Relaxed structures from a DFT study of interstitial Mn inside the layer in free-standing monolayer 2H-MoSe2

They can include metastable forms and reference structures, such as a clean host or a free molecule. Learned potentials proposed many of the starting structures, and made any amorphous part.

A slab (MnMo36Se72, charge +2, net moment 1 μB), relaxed in r2SCAN+rVV10:
109
Lattice="19.822 0 0 -9.911 17.1663 0 0 0 19" pbc="T T F"
Se -1.655 4.963 7.73
Se -8.098 16.114 7.731
Se 4.821 16.133 7.737
Se 3.312 1.902 7.844
Se 6.615 1.913 7.837
Se 9.9 1.914 7.836
Se 13.195 1.91 7.841
Se 1.652 4.778 7.844
Se 4.959 4.77 7.844
Se 8.257 4.772 7.836
Se 11.553 4.774 7.843
Se 14.858 4.788 7.842
Se 3.312 7.632 7.837
Se 6.61 7.624 7.836
Se 9.905 7.625 7.836
Se 13.203 7.636 7.837
Se -3.323 7.681 7.84
Se 0.018 7.679 7.841
Se -4.95 10.494 7.832
Se -1.649 10.505 7.835
Se 1.652 10.496 7.833
Se 4.956 10.476 7.836
Se 8.259 10.477 7.842
Se 11.563 10.476 7.836
Se -6.574 13.31 7.84
Se -3.29 13.347 7.835
Se 3.284 13.32 7.842
Se 6.6 13.329 7.84
Se 9.924 13.33 7.841
Se -0.003 13.35 7.836
Se -4.906 16.204 7.841
Se -1.647 16.21 7.833
Se 1.616 16.21 7.842
Se -0.033 1.891 7.892
Se 16.533 1.922 7.898
Se 8.277 16.209 7.899
Mo 6.633 0.005 9.499
Mo 9.893 0.007 9.499
Mn 18.199 0.977 9.501
Mo 1.68 2.877 9.5
Mo 4.961 2.855 9.499
Mo 8.257 2.869 9.499
Mo 11.55 2.86 9.499
Mo 14.823 2.888 9.5
Mo -1.664 3.289 9.501
Mo 3.302 5.729 9.499
Mo 6.61 5.722 9.499
Mo 9.903 5.724 9.499
Mo 13.209 5.734 9.499
Mo -3.305 5.775 9.5
Mo -0.006 5.771 9.5
Mo -1.652 8.61 9.499
Mo 1.67 8.604 9.499
Mo 4.962 8.576 9.499
Mo 8.258 8.573 9.499
Mo 11.554 8.577 9.499
Mo 14.849 8.604 9.499
Mo -3.3 11.447 9.499
Mo 0.003 11.449 9.499
Mo 3.301 11.424 9.499
Mo 6.6 11.431 9.499
Mo 9.919 11.43 9.499
Mo 13.224 11.418 9.499
Mo 8.261 14.249 9.499
Mo -8.217 14.277 9.499
Mo -4.934 14.292 9.499
Mo -1.647 14.305 9.499
Mo 1.64 14.298 9.499
Mo 4.93 14.29 9.499
Mo -9.556 16.943 9.5
Mo 6.285 16.976 9.5
Mo -6.572 17.137 9.5
Mo 3.28 17.15 9.499
Se -0.033 1.891 11.11
Se 16.532 1.923 11.102
Se 8.277 16.209 11.101
Se 3.313 1.902 11.155
Se 6.615 1.913 11.161
Se 9.9 1.914 11.162
Se 13.195 1.91 11.158
Se 1.652 4.779 11.155
Se 4.959 4.77 11.155
Se 8.257 4.772 11.162
Se 11.553 4.774 11.155
Se 14.858 4.788 11.157
Se 3.313 7.633 11.161
Se 6.61 7.624 11.162
Se 9.905 7.625 11.162
Se 13.203 7.636 11.161
Se -3.323 7.682 11.159
Se 0.018 7.68 11.158
Se -4.95 10.494 11.166
Se -1.649 10.506 11.163
Se 1.652 10.496 11.165
Se 4.956 10.476 11.162
Se 8.259 10.477 11.156
Se 11.563 10.476 11.161
Se -6.574 13.309 11.158
Se -3.29 13.347 11.163
Se 3.283 13.32 11.156
Se 6.6 13.329 11.158
Se 9.924 13.33 11.157
Se -0.003 13.35 11.162
Se -4.906 16.204 11.158
Se -1.647 16.21 11.165
Se 1.616 16.21 11.156
Se -1.656 4.964 11.27
Se -8.098 16.113 11.268
Se 4.821 16.133 11.262

A slab (MnMo36Se72, net moment 3 μB), relaxed in r2SCAN+rVV10:
109
Lattice="19.822 0 0 -9.911 17.1663 0 0 0 19" pbc="T T F"
Se -1.651 4.961 7.745
Se -8.091 16.116 7.744
Se 4.789 16.116 7.745
Se 3.326 1.899 7.846
Se 6.619 1.909 7.842
Se 9.902 1.909 7.842
Se 13.194 1.899 7.846
Se 1.656 4.791 7.846
Se 4.959 4.77 7.849
Se 8.26 4.772 7.844
Se 11.561 4.77 7.849
Se 14.864 4.791 7.846
Se 3.311 7.638 7.842
Se 6.611 7.628 7.844
Se 9.909 7.628 7.844
Se 13.209 7.637 7.842
Se -3.317 7.685 7.842
Se 0.016 7.685 7.841
Se -4.947 10.494 7.836
Se -1.651 10.506 7.838
Se 1.646 10.494 7.837
Se 4.953 10.481 7.842
Se 8.26 10.487 7.849
Se 11.568 10.48 7.842
Se -6.565 13.311 7.841
Se -3.289 13.343 7.838
Se -0.013 13.344 7.838
Se 3.264 13.311 7.841
Se 6.59 13.337 7.846
Se 9.93 13.337 7.846
Se -4.899 16.197 7.841
Se -1.651 16.204 7.836
Se 1.597 16.197 7.842
Se 0.02 1.918 7.887
Se 16.5 1.918 7.887
Se 8.26 16.19 7.887
Mo 6.635 -0.001 9.502
Mo 9.885 -0.001 9.502
Mn 18.171 0.953 9.48
Mo 1.701 2.889 9.499
Mo 4.971 2.854 9.502
Mo 8.26 2.866 9.502
Mo 11.549 2.854 9.502
Mo 14.819 2.889 9.499
Mo -1.651 3.256 9.498
Mo 3.306 5.738 9.502
Mo 6.612 5.724 9.502
Mo 9.909 5.724 9.502
Mo 13.215 5.738 9.502
Mo -3.296 5.791 9.501
Mo -0.006 5.791 9.501
Mo -4.967 8.607 9.502
Mo -1.651 8.617 9.502
Mo 1.665 8.607 9.502
Mo 4.96 8.581 9.502
Mo 8.26 8.579 9.502
Mo 11.56 8.581 9.502
Mo -6.592 11.421 9.502
Mo -3.298 11.446 9.502
Mo -0.003 11.447 9.503
Mo 3.29 11.421 9.502
Mo 6.595 11.435 9.502
Mo 9.925 11.435 9.501
Mo 8.26 14.249 9.499
Mo -8.195 14.277 9.501
Mo -4.925 14.288 9.502
Mo -1.651 14.3 9.503
Mo 1.623 14.288 9.502
Mo 4.893 14.277 9.501
Mo -9.568 16.969 9.498
Mo 6.266 16.968 9.498
Mo -6.55 17.125 9.501
Mo 3.248 17.126 9.501
Se 0.015 1.916 11.102
Se 16.505 1.916 11.102
Se 8.26 16.196 11.102
Se 3.324 1.899 11.155
Se 6.618 1.909 11.162
Se 9.902 1.909 11.163
Se 13.197 1.899 11.155
Se 1.655 4.789 11.155
Se 4.959 4.769 11.155
Se 8.26 4.772 11.161
Se 11.562 4.77 11.155
Se 14.865 4.789 11.155
Se 3.311 7.637 11.163
Se 6.611 7.628 11.161
Se 9.909 7.628 11.161
Se 13.209 7.637 11.163
Se -3.317 7.683 11.162
Se 0.015 7.683 11.162
Se -4.948 10.494 11.168
Se -1.651 10.506 11.167
Se 1.646 10.494 11.169
Se 4.953 10.481 11.162
Se 8.26 10.488 11.155
Se 11.567 10.481 11.162
Se -6.567 13.312 11.162
Se -3.289 13.344 11.167
Se -0.012 13.344 11.167
Se 3.265 13.312 11.162
Se 6.592 13.339 11.155
Se 9.928 13.339 11.155
Se -4.901 16.198 11.162
Se -1.651 16.205 11.168
Se 1.599 16.198 11.162
Se -1.651 4.957 11.256
Se -8.094 16.118 11.255
Se 4.793 16.118 11.256

A slab (MnMo36Se72, net moment 1 μB), relaxed in r2SCAN+rVV10:
109
Lattice="19.822 0 0 -9.911 17.1663 0 0 0 19" pbc="T T F"
Se -1.651 4.958 7.744
Se -8.094 16.118 7.743
Se 4.792 16.118 7.744
Se 3.322 1.899 7.845
Se 6.618 1.909 7.84
Se 9.903 1.909 7.84
Se 13.199 1.899 7.845
Se 1.654 4.787 7.845
Se 4.958 4.769 7.848
Se 8.26 4.772 7.841
Se 11.563 4.769 7.848
Se 14.867 4.787 7.845
Se 3.311 7.636 7.84
Se 6.611 7.628 7.842
Se 9.909 7.628 7.842
Se 13.209 7.636 7.84
Se -3.317 7.683 7.84
Se 0.016 7.683 7.84
Se -4.948 10.494 7.834
Se -1.651 10.506 7.836
Se 1.646 10.494 7.834
Se 4.954 10.482 7.84
Se 8.26 10.489 7.848
Se 11.567 10.481 7.84
Se -6.567 13.312 7.84
Se -3.289 13.344 7.836
Se -0.012 13.344 7.836
Se 3.265 13.312 7.84
Se 6.592 13.341 7.845
Se 9.928 13.341 7.845
Se -4.901 16.198 7.84
Se -1.651 16.205 7.834
Se 1.599 16.198 7.84
Se 0.003 1.908 7.897
Se 16.518 1.908 7.897
Se 8.26 16.21 7.897
Mo 6.635 -0.001 9.5
Mo 9.885 -0.001 9.5
Mn 18.171 0.953 9.498
Mo 1.697 2.886 9.5
Mo 4.969 2.853 9.5
Mo 8.26 2.866 9.5
Mo 11.552 2.853 9.5
Mo 14.824 2.886 9.5
Mo -1.651 3.257 9.5
Mo 3.304 5.736 9.5
Mo 6.611 5.724 9.5
Mo 9.909 5.724 9.5
Mo 13.217 5.736 9.5
Mo -3.295 5.788 9.5
Mo -0.006 5.789 9.5
Mo -4.967 8.607 9.5
Mo -1.651 8.617 9.5
Mo 1.665 8.607 9.5
Mo 4.961 8.581 9.5
Mo 8.26 8.58 9.5
Mo 11.56 8.581 9.5
Mo -6.592 11.421 9.5
Mo -3.298 11.446 9.5
Mo -0.003 11.446 9.5
Mo 3.29 11.421 9.5
Mo 6.596 11.438 9.5
Mo 9.925 11.438 9.5
Mo -8.197 14.278 9.5
Mo -4.925 14.288 9.5
Mo -1.651 14.3 9.5
Mo 1.624 14.288 9.5
Mo 4.895 14.278 9.5
Mo 8.26 14.255 9.5
Mo -9.567 16.968 9.5
Mo 6.265 16.968 9.5
Mo -6.552 17.126 9.5
Mo 3.25 17.127 9.5
Se 0.002 1.908 11.101
Se 16.518 1.908 11.102
Se 8.26 16.211 11.102
Se 3.321 1.899 11.155
Se 6.617 1.909 11.16
Se 9.903 1.909 11.16
Se 13.199 1.899 11.155
Se 1.654 4.787 11.155
Se 4.958 4.769 11.153
Se 8.26 4.772 11.159
Se 11.563 4.769 11.153
Se 14.867 4.787 11.155
Se 3.311 7.636 11.16
Se 6.611 7.628 11.159
Se 9.909 7.628 11.159
Se 13.209 7.636 11.16
Se -3.317 7.683 11.16
Se 0.015 7.683 11.161
Se -4.948 10.494 11.166
Se -1.651 10.506 11.165
Se 1.646 10.494 11.166
Se 4.954 10.482 11.16
Se 8.26 10.489 11.153
Se 11.567 10.482 11.16
Se -6.567 13.312 11.16
Se -3.289 13.344 11.165
Se -0.012 13.344 11.165
Se 3.265 13.312 11.161
Se 6.593 13.341 11.155
Se 9.928 13.341 11.155
Se -4.901 16.198 11.16
Se -1.651 16.205 11.166
Se 1.599 16.198 11.16
Se -1.651 4.957 11.257
Se -8.094 16.118 11.257
Se 4.793 16.118 11.257

A slab (MnMo36Se72, charge +1, net moment 2 μB), relaxed in r2SCAN+rVV10:
109
Lattice="19.822 0 0 -9.911 17.1663 0 0 0 19" pbc="T T F"
Se -1.65 4.949 7.739
Se -8.1 16.122 7.74
Se 4.801 16.122 7.74
Se 3.329 1.905 7.844
Se 6.62 1.911 7.838
Se 9.902 1.911 7.838
Se 13.194 1.905 7.843
Se 1.663 4.789 7.844
Se 4.964 4.772 7.845
Se 8.261 4.773 7.839
Se 11.558 4.772 7.845
Se 14.859 4.789 7.843
Se 3.315 7.637 7.838
Se 6.613 7.627 7.839
Se 9.909 7.627 7.839
Se 13.207 7.637 7.838
Se -3.318 7.676 7.841
Se 0.019 7.677 7.841
Se -4.949 10.493 7.834
Se -1.65 10.502 7.837
Se 1.649 10.493 7.834
Se 4.955 10.479 7.838
Se 8.261 10.482 7.845
Se 11.567 10.479 7.838
Se -6.573 13.313 7.841
Se -3.291 13.345 7.837
Se -0.008 13.345 7.837
Se 3.273 13.313 7.841
Se 6.596 13.333 7.844
Se 9.926 13.333 7.844
Se -4.904 16.203 7.841
Se -1.65 16.207 7.834
Se 1.604 16.203 7.841
Se 0.013 1.914 7.889
Se 16.509 1.914 7.889
Se 8.261 16.199 7.889
Mo 6.634 0.002 9.5
Mo 9.888 0.002 9.5
Mn 18.172 0.953 9.501
Mo 1.703 2.889 9.5
Mo 4.973 2.857 9.5
Mo 8.261 2.868 9.5
Mo 11.55 2.857 9.5
Mo 14.819 2.889 9.5
Mo -1.65 3.259 9.5
Mo 3.31 5.737 9.5
Mo 6.614 5.725 9.5
Mo 9.908 5.725 9.5
Mo 13.212 5.737 9.5
Mo -3.302 5.774 9.499
Mo 0.002 5.775 9.5
Mo -4.968 8.603 9.5
Mo -1.65 8.608 9.5
Mo 1.668 8.603 9.5
Mo 4.963 8.579 9.5
Mo 8.261 8.577 9.5
Mo 11.559 8.579 9.5
Mo -6.595 11.421 9.5
Mo -3.3 11.445 9.5
Mo 0 11.445 9.5
Mo 3.295 11.421 9.5
Mo 6.599 11.433 9.5
Mo 9.923 11.433 9.5
Mo 8.261 14.248 9.5
Mo -8.212 14.278 9.5
Mo -4.931 14.292 9.5
Mo -1.65 14.302 9.5
Mo 1.632 14.292 9.5
Mo 4.912 14.278 9.5
Mo -9.565 16.967 9.5
Mo 6.264 16.967 9.5
Mo -6.559 17.14 9.5
Mo 3.26 17.141 9.5
Se 0.013 1.914 11.111
Se 16.509 1.914 11.111
Se 8.261 16.199 11.112
Se 3.329 1.905 11.157
Se 6.621 1.911 11.162
Se 9.902 1.911 11.162
Se 13.194 1.905 11.156
Se 1.663 4.789 11.156
Se 4.964 4.772 11.155
Se 8.261 4.773 11.161
Se 11.558 4.772 11.155
Se 14.859 4.789 11.156
Se 3.314 7.637 11.162
Se 6.613 7.627 11.161
Se 9.909 7.627 11.161
Se 13.208 7.637 11.161
Se -3.318 7.676 11.159
Se 0.019 7.676 11.159
Se -4.949 10.493 11.166
Se -1.65 10.502 11.163
Se 1.649 10.493 11.166
Se 4.955 10.479 11.162
Se 8.261 10.482 11.155
Se 11.567 10.479 11.162
Se -6.573 13.313 11.159
Se -3.291 13.345 11.163
Se -0.008 13.345 11.163
Se 3.273 13.313 11.159
Se 6.596 13.333 11.157
Se 9.926 13.333 11.157
Se -4.904 16.203 11.159
Se -1.65 16.207 11.166
Se 1.604 16.203 11.159
Se -1.65 4.949 11.26
Se -8.1 16.122 11.261
Se 4.8 16.122 11.26

A slab (MnMo36Se72, charge +1, net moment 2 μB), relaxed in HSE06:
109
Lattice="19.6876 0 0 -9.8438 17.05 0 0 0 19" pbc="T T F"
Se -1.64 4.929 7.745
Se -8.035 16.006 7.746
Se 4.755 16.006 7.746
Se 6.577 1.897 7.845
Se 9.83 1.897 7.845
Se 8.204 4.741 7.846
Se -3.298 7.63 7.847
Se 0.018 7.63 7.847
Se 3.291 7.588 7.845
Se 6.567 7.575 7.846
Se 9.84 7.575 7.846
Se 13.116 7.588 7.845
Se -4.915 10.423 7.841
Se -1.64 10.433 7.843
Se 1.635 10.423 7.841
Se 4.918 10.406 7.845
Se 11.489 10.406 7.845
Se -6.525 13.22 7.847
Se 3.245 13.22 7.847
Se -3.269 13.254 7.843
Se -0.011 13.254 7.843
Se -4.868 16.091 7.847
Se -1.64 16.096 7.841
Se 1.587 16.091 7.847
Se 0.032 1.913 7.894
Se 3.312 1.892 7.851
Se 13.095 1.892 7.851
Se 16.375 1.913 7.894
Se 4.931 4.741 7.852
Se 11.476 4.741 7.852
Se 1.654 4.764 7.851
Se 14.753 4.764 7.851
Se 8.204 10.41 7.853
Se 6.545 13.236 7.851
Se 9.862 13.236 7.851
Se 8.203 16.066 7.894
Mo 6.59 0.001 9.5
Mo 9.817 0.001 9.5
Mn 18.048 0.947 9.499
Mo 4.942 2.837 9.5
Mo 8.204 2.849 9.5
Mo 11.465 2.837 9.5
Mo 1.704 2.878 9.5
Mo 14.703 2.878 9.5
Mo -1.64 3.252 9.5
Mo -3.282 5.744 9.5
Mo 0.001 5.744 9.5
Mo 3.288 5.703 9.5
Mo 6.569 5.687 9.5
Mo 9.839 5.687 9.5
Mo 13.12 5.703 9.5
Mo -4.936 8.548 9.5
Mo 1.656 8.548 9.5
Mo 4.928 8.521 9.5
Mo 8.204 8.518 9.5
Mo 11.479 8.521 9.5
Mo -1.64 8.554 9.5
Mo -6.55 11.342 9.5
Mo 3.269 11.342 9.5
Mo -3.278 11.368 9.5
Mo -0.003 11.368 9.5
Mo 6.549 11.352 9.5
Mo 9.858 11.352 9.5
Mo 8.204 14.136 9.5
Mo -8.151 14.177 9.5
Mo -4.896 14.194 9.5
Mo -1.64 14.205 9.5
Mo 1.616 14.194 9.5
Mo 4.871 14.178 9.5
Mo -9.487 16.844 9.5
Mo 6.207 16.845 9.5
Mo -6.509 17.02 9.5
Mo 3.229 17.021 9.5
Se 0.031 1.912 11.105
Se 3.312 1.892 11.149
Se 13.095 1.892 11.149
Se 16.376 1.912 11.106
Se 4.931 4.741 11.148
Se 11.476 4.741 11.148
Se 1.654 4.764 11.149
Se 14.753 4.764 11.149
Se 8.204 10.41 11.148
Se 6.545 13.236 11.149
Se 9.862 13.236 11.149
Se 8.204 16.067 11.105
Se 6.577 1.897 11.156
Se 9.83 1.897 11.156
Se 8.204 4.741 11.154
Se -3.298 7.63 11.153
Se 0.017 7.63 11.153
Se 3.291 7.588 11.156
Se 6.567 7.575 11.154
Se 9.84 7.575 11.154
Se 13.116 7.588 11.156
Se -4.915 10.423 11.16
Se -1.64 10.433 11.157
Se 1.635 10.423 11.16
Se 4.918 10.406 11.156
Se 11.489 10.406 11.156
Se -6.525 13.22 11.153
Se 3.245 13.22 11.153
Se -3.269 13.254 11.157
Se -0.011 13.254 11.157
Se -4.868 16.091 11.153
Se -1.64 16.096 11.16
Se 1.587 16.091 11.153
Se -1.64 4.929 11.254
Se -8.036 16.006 11.255
Se 4.755 16.006 11.255

A slab (MnMo36Se72, net moment 3 μB), relaxed in HSE06:
109
Lattice="19.6876 0 0 -9.8438 17.05 0 0 0 19" pbc="T T F"
Se 0.103 1.953 7.786
Se 16.304 1.954 7.786
Se -1.64 4.976 7.756
Se -7.995 15.983 7.756
Se 4.715 15.983 7.756
Se 8.204 15.985 7.786
Se 3.338 1.886 7.874
Se 6.584 1.894 7.901
Se 9.823 1.894 7.901
Se 13.069 1.886 7.874
Se 4.935 4.743 7.903
Se 8.204 4.74 7.908
Se 11.472 4.743 7.903
Se 1.662 4.789 7.874
Se 14.745 4.789 7.874
Se 3.291 7.596 7.901
Se 6.566 7.576 7.908
Se 9.841 7.576 7.908
Se 13.116 7.596 7.901
Se -3.298 7.652 7.892
Se 0.018 7.652 7.891
Se -4.911 10.425 7.901
Se -1.64 10.441 7.903
Se 1.631 10.425 7.901
Se 4.911 10.402 7.901
Se 8.204 10.405 7.903
Se 11.496 10.402 7.901
Se -6.506 13.209 7.891
Se 3.226 13.209 7.891
Se 6.528 13.216 7.874
Se 9.88 13.216 7.874
Se -3.262 13.25 7.903
Se -0.018 13.25 7.903
Se -4.848 16.081 7.891
Se -1.64 16.091 7.901
Se 1.568 16.081 7.891
Mn 18.047 0.947 9.101
Mo -1.64 3.229 9.449
Mo -9.508 16.856 9.449
Mo 6.227 16.856 9.449
Mo 4.942 2.835 9.543
Mo 11.465 2.835 9.543
Mo 1.702 2.877 9.49
Mo 14.705 2.877 9.49
Mo 3.286 5.704 9.543
Mo 13.121 5.704 9.543
Mo -3.276 5.755 9.521
Mo -0.005 5.755 9.521
Mo 6.547 11.353 9.543
Mo 9.86 11.353 9.543
Mo 8.204 14.137 9.491
Mo -8.138 14.177 9.521
Mo 4.858 14.177 9.521
Mo -6.502 17.01 9.521
Mo 3.222 17.01 9.521
Mo 9.816 -0.002 9.556
Mo 8.204 2.846 9.559
Mo 6.567 5.686 9.558
Mo 9.84 5.686 9.558
Mo -4.934 8.55 9.556
Mo 1.653 8.55 9.556
Mo 4.926 8.523 9.559
Mo 8.204 8.52 9.558
Mo 11.481 8.523 9.559
Mo -1.64 8.56 9.552
Mo -6.547 11.344 9.557
Mo 3.266 11.343 9.556
Mo -3.276 11.369 9.563
Mo -0.004 11.369 9.563
Mo -4.891 14.19 9.552
Mo -1.64 14.203 9.563
Mo 1.61 14.191 9.552
Mo -3.253 17.048 9.556
Se -0.009 1.889 11.007
Se 16.416 1.889 11.007
Se 8.203 16.113 11.007
Se 3.283 1.888 11.166
Se 6.568 1.897 11.208
Se 9.839 1.897 11.208
Se 13.124 1.888 11.166
Se 1.636 4.74 11.166
Se 4.919 4.734 11.195
Se 8.204 4.739 11.212
Se 11.488 4.734 11.195
Se 14.771 4.74 11.166
Se -1.64 4.882 11.244
Se -3.292 7.615 11.198
Se 0.011 7.615 11.199
Se 3.286 7.581 11.208
Se 6.566 7.576 11.212
Se 9.841 7.576 11.212
Se 13.121 7.581 11.208
Se -4.917 10.422 11.219
Se -1.64 10.429 11.219
Se 1.636 10.422 11.219
Se 4.922 10.414 11.208
Se 8.204 10.423 11.195
Se 11.485 10.414 11.208
Se -6.535 13.233 11.199
Se 3.254 13.233 11.199
Se -3.272 13.256 11.219
Se -0.008 13.256 11.219
Se 6.557 13.263 11.166
Se 9.85 13.263 11.166
Se -8.076 16.03 11.244
Se 4.796 16.03 11.244
Se -4.884 16.093 11.198
Se -1.64 16.097 11.219
Se 1.603 16.093 11.199

A slab (MnMo36Se72, charge +2, net moment 1 μB), relaxed in HSE06:
109
Lattice="19.6876 0 0 -9.8438 17.05 0 0 0 19" pbc="T T F"
Se -1.645 4.912 7.745
Se -8.008 15.993 7.733
Se 4.768 16.022 7.745
Se 6.577 1.9 7.844
Se 9.83 1.902 7.843
Se 13.093 1.899 7.848
Se 8.202 4.744 7.844
Se 14.747 4.765 7.848
Se -3.297 7.622 7.848
Se 0.019 7.618 7.849
Se 3.294 7.585 7.844
Se 6.568 7.577 7.844
Se 9.839 7.578 7.844
Se 13.114 7.589 7.843
Se -4.909 10.418 7.839
Se -1.633 10.427 7.843
Se 1.642 10.421 7.841
Se 4.925 10.409 7.844
Se 11.489 10.408 7.844
Se -6.514 13.212 7.846
Se 3.258 13.228 7.849
Se -3.259 13.251 7.842
Se -0.001 13.254 7.843
Se -4.853 16.089 7.846
Se -1.631 16.097 7.839
Se 1.596 16.097 7.848
Se 0 1.877 7.899
Se 3.306 1.888 7.851
Se 16.379 1.912 7.905
Se 4.931 4.74 7.851
Se 11.472 4.746 7.85
Se 1.651 4.751 7.851
Se 8.206 10.413 7.852
Se 6.557 13.248 7.851
Se 9.864 13.247 7.851
Se 8.22 16.115 7.899
Mo 6.599 0.003 9.5
Mo 9.824 0.006 9.5
Mn 18.1 0.919 9.5
Mo 4.937 2.836 9.5
Mo 11.465 2.843 9.5
Mo 1.689 2.864 9.5
Mo 8.203 2.852 9.5
Mo 14.703 2.88 9.5
Mo -1.655 3.233 9.5
Mo -3.284 5.728 9.5
Mo -0.004 5.721 9.5
Mo 3.285 5.695 9.5
Mo 6.568 5.688 9.5
Mo 9.836 5.69 9.5
Mo 13.116 5.703 9.5
Mo -1.637 8.545 9.5
Mo 1.659 8.541 9.5
Mo 4.932 8.522 9.5
Mo 8.204 8.522 9.5
Mo 11.477 8.523 9.5
Mo 14.753 8.543 9.5
Mo -6.545 11.337 9.5
Mo 3.278 11.346 9.5
Mo -3.271 11.364 9.5
Mo 0.005 11.366 9.5
Mo 6.556 11.362 9.5
Mo 9.858 11.36 9.5
Mo -8.142 14.178 9.5
Mo -4.887 14.191 9.5
Mo -1.631 14.205 9.5
Mo 1.626 14.199 9.5
Mo 4.888 14.196 9.5
Mo 8.21 14.159 9.5
Mo -9.441 16.82 9.5
Mo 6.217 16.87 9.5
Mo -6.503 17.016 9.5
Mo 3.242 17.033 9.5
Se 0 1.877 11.1
Se 3.306 1.888 11.149
Se 16.38 1.912 11.094
Se 4.931 4.74 11.148
Se 11.472 4.746 11.15
Se 1.651 4.751 11.149
Se 8.206 10.413 11.148
Se 6.557 13.248 11.149
Se 9.864 13.247 11.149
Se 8.22 16.115 11.101
Se 6.577 1.9 11.156
Se 9.83 1.902 11.156
Se 13.093 1.899 11.152
Se 8.202 4.744 11.156
Se 14.748 4.765 11.152
Se -3.297 7.622 11.152
Se 0.019 7.618 11.151
Se 3.294 7.585 11.156
Se 6.568 7.577 11.156
Se 9.839 7.578 11.156
Se 13.114 7.589 11.156
Se -4.909 10.418 11.16
Se -1.633 10.427 11.157
Se 1.642 10.421 11.159
Se 4.925 10.409 11.156
Se 11.489 10.408 11.155
Se -6.514 13.212 11.153
Se 3.258 13.228 11.151
Se -3.259 13.251 11.158
Se -0.001 13.254 11.157
Se -4.853 16.089 11.154
Se -1.631 16.096 11.16
Se 1.596 16.097 11.152
Se -1.645 4.911 11.254
Se -8.008 15.993 11.267
Se 4.768 16.022 11.255

A slab (MnMo36Se72, charge -1, net moment 4 μB), relaxed in r2SCAN+rVV10:
109
Lattice="19.822 0 0 -9.911 17.1663 0 0 0 19" pbc="T T F"
Se -1.643 4.982 7.741
Se -8.074 16.113 7.742
Se 4.758 16.095 7.738
Se 0.04 1.933 7.841
Se 16.475 1.919 7.84
Se 8.247 16.169 7.839
Se 3.337 1.901 7.852
Se 6.622 1.908 7.862
Se 9.899 1.906 7.863
Se 13.184 1.885 7.858
Se 1.665 4.801 7.852
Se 4.967 4.773 7.868
Se 8.266 4.772 7.867
Se 11.568 4.769 7.867
Se 14.877 4.805 7.859
Se 3.313 7.64 7.863
Se 6.615 7.63 7.867
Se 9.915 7.63 7.867
Se 13.215 7.641 7.862
Se -3.313 7.701 7.854
Se 0.016 7.691 7.861
Se -4.944 10.498 7.859
Se -1.652 10.51 7.859
Se 1.641 10.492 7.86
Se 4.95 10.478 7.863
Se 8.263 10.49 7.867
Se 11.573 10.483 7.862
Se -6.554 13.309 7.854
Se -3.288 13.342 7.859
Se -0.023 13.338 7.86
Se 3.246 13.301 7.86
Se 6.577 13.331 7.856
Se 9.945 13.339 7.856
Se -4.896 16.196 7.859
Se -1.657 16.201 7.859
Se 1.578 16.185 7.858
Mn 18.164 0.953 9.299
Mo 6.631 -0.001 9.522
Mo 1.704 2.891 9.492
Mo 4.972 2.856 9.517
Mo 8.26 2.864 9.524
Mo 11.548 2.852 9.516
Mo 14.821 2.884 9.493
Mo -1.663 3.268 9.48
Mo 3.309 5.738 9.517
Mo 6.616 5.725 9.523
Mo 9.917 5.722 9.523
Mo 13.221 5.74 9.516
Mo -3.265 5.812 9.509
Mo -0.002 5.786 9.508
Mo -4.96 8.612 9.522
Mo -1.653 8.624 9.522
Mo 1.665 8.605 9.523
Mo 4.961 8.581 9.524
Mo 8.264 8.584 9.522
Mo 11.567 8.585 9.523
Mo -6.587 11.427 9.522
Mo -3.297 11.449 9.526
Mo -0.007 11.445 9.526
Mo 3.285 11.416 9.523
Mo 6.595 11.433 9.516
Mo 9.929 11.44 9.515
Mo -8.17 14.292 9.508
Mo -4.923 14.285 9.521
Mo -1.655 14.298 9.526
Mo 1.609 14.28 9.522
Mo 4.873 14.278 9.509
Mo 8.257 14.253 9.492
Mo -9.568 16.957 9.48
Mo 6.24 16.955 9.478
Mo -6.555 17.13 9.508
Mo 3.238 17.097 9.509
Mo -0.034 17.161 9.523
Se -0.01 1.904 11.047
Se 16.522 1.893 11.051
Se 8.247 16.221 11.05
Se 3.312 1.903 11.16
Se 6.615 1.91 11.181
Se 9.906 1.908 11.18
Se 13.207 1.887 11.154
Se 1.654 4.778 11.161
Se 4.96 4.769 11.171
Se 8.266 4.772 11.18
Se 11.575 4.765 11.17
Se 14.887 4.784 11.154
Se 3.311 7.633 11.181
Se 6.616 7.631 11.181
Se 9.915 7.63 11.179
Se 13.217 7.634 11.179
Se -3.311 7.686 11.182
Se 0.014 7.675 11.176
Se -4.947 10.497 11.189
Se -1.652 10.505 11.191
Se 1.644 10.49 11.19
Se 4.956 10.484 11.18
Se 8.264 10.499 11.17
Se 11.568 10.489 11.179
Se -6.566 13.318 11.181
Se -3.293 13.345 11.19
Se -0.019 13.34 11.191
Se 3.259 13.31 11.178
Se 6.591 13.351 11.155
Se 9.931 13.359 11.154
Se -4.911 16.201 11.176
Se -1.658 16.204 11.189
Se 1.592 16.191 11.18
Se -1.644 4.944 11.26
Se -8.107 16.131 11.259
Se 4.791 16.115 11.262
